Simulation summary

With r2SCAN on HSE06 geometries, we obtain for an Ag dopant on an Al site in AlN (aluminum nitride) (charge -1, spin 1/2, about C3v symmetry, nucleus: N with 3 Al at 1.81 to 1.84 Å and 1 Ag at 2.18 Å, 3.49 Å from the atom with the most spin, mean of 3 alike) a quadrupole coupling eQVzz/h of ¹⁴N of 1.03 MHz and a net spin on the atom (in its Voronoi cell) of 0.070 electrons.